DFT results

1. cubic BAs in F-43m: DFT-PBEsol mean lattice thermal conductivity at 300 K 1222 W/(m K), mean lattice thermal conductivity at 300 K with a single isotope of each element 1411 W/(m K); vs experimental value: thermal conductivity = 1300 W/(m K) (zincblende, single crystal, 298 K)
2. corundum-type gallium oxide, biaxially strained by +2% in the (10-10) plane: PET-OMAD-S (machine-learned potential) mean lattice thermal conductivity at 300 K 10.01 W/(m K), lattice thermal conductivity across the c axis at 300 K 9.132 W/(m K), lattice thermal conductivity along the c axis at 300 K 11.76 W/(m K), mean lattice thermal conductivity at 300 K with a single isotope of each element 10.07 W/(m K); vs experimental value: unstrained Ga2O3 (β, C2/m): thermal conductivity = 21 W/(m K), thermal conductivity = 0.2 W/(cm K)
3. chalcopyrite-type CuPN2: DFT-PBEsol (remark: doubtful: two programs disagree under PBEsol) mean lattice thermal conductivity at 300 K 16.12 W/(m K), lattice thermal conductivity across the c axis at 300 K 14.72 W/(m K), mean lattice thermal conductivity at 300 K with a single isotope of each element 16.19 W/(m K)
4. tetragonal ZnIn2SnN4 in I-4, no. 82: DFT-PBEsol (remark: doubtful) mean lattice thermal conductivity at 300 K 47.44 W/(m K), lattice thermal conductivity along the c axis at 300 K 44.11 W/(m K), mean lattice thermal conductivity at 300 K with a single isotope of each element 51.46 W/(m K)
5. rhombohedral ScInAl2N4 in R-3m, no. 166, at a pressure of 10 GPa: PET-OMat-S+D3(BJ) (machine-learned potential) mean lattice thermal conductivity at 300 K 18.76 W/(m K), lattice thermal conductivity across the c axis at 300 K 21.17 W/(m K), lattice thermal conductivity along the c axis at 300 K 13.96 W/(m K), mean lattice thermal conductivity at 300 K with a single isotope of each element 18.78 W/(m K)
6. CuAu-ordered Ga2AsP in P-4m2, no. 115: PET-OMAD-S (machine-learned potential) mean lattice thermal conductivity at 300 K 31.90 W/(m K), lattice thermal conductivity across the c axis at 300 K 33.52 W/(m K), lattice thermal conductivity along the c axis at 300 K 28.67 W/(m K), mean lattice thermal conductivity at 300 K with a single isotope of each element 32.53 W/(m K); vs experimental value: GaP0.5As0.5 (alloy, F-43m): thermal conductivity = 0.14 W/(cm K), or 14 W/(m K) (polycrystal, 273 K, Te-, Se- or Si-doped, n = 2-4e18 cm-3)
7. zinc-blende AlP in F-43m, -3% biaxial strain in the (111) plane: PET-OMAD-S (machine-learned potential) mean lattice thermal conductivity at 300 K 86.73 W/(m K), lattice thermal conductivity across the c axis at 300 K 83.78 W/(m K), lattice thermal conductivity along the c axis at 300 K 92.63 W/(m K), mean lattice thermal conductivity at 300 K with a single isotope of each element 86.73 W/(m K); vs experimental value: unstrained AlP (F-43m): thermal conductivity = 0.9 W/(cm K) (300 K); unstrained AlP (sphalerite, F-43m): thermal conductivity = 92 W/(m K) (300 K); unstrained AlP (zincblende, F-43m): thermal conductivity = 0.9 W/(cm K)
8. MgCd2SeTe2 in Cm, at 2 GPa: PET-MAD-S 1.6 (machine-learned potential) mean lattice thermal conductivity at 300 K 3.814 W/(m K), mean lattice thermal conductivity at 300 K with a single isotope of each element 3.876 W/(m K)